{"formula": "BaCoIO6", "sg": "P312", "xc": "r²SCAN", "high-frequency dielectric constant ε_∞": 4.03, "wavenumber of the lowest optical phonon at the Γ point [cm^-1]": 93, "maximum phonon frequency ω_max at Γ (with NAC) [cm^-1]": 721, "mean polar phonon frequency [cm^-1]": 133}
{"formula": "BeF6Ge2", "sg": "C2", "xc": "r²SCAN", "high-frequency dielectric constant ε_∞": 2.52}
{"formula": "Ba3F12Li4Sr", "sg": "Im-3m", "xc": "r²SCAN", "high-frequency dielectric constant ε_∞": 2.46, "lowest optical phonon frequency [cm^-1]": 66, "maximum phonon frequency ω_max at Γ (with NAC) [cm^-1]": 518}
{"formula": "F6GaLu", "sg": "P4_2/mcm", "xc": "r²SCAN", "high-frequency dielectric constant ε_∞": 2.44, "wavenumber of the lowest optical phonon at the Γ point [cm^-1]": 15, "maximum phonon frequency ω_max at Γ (with NAC) [cm^-1]": 638}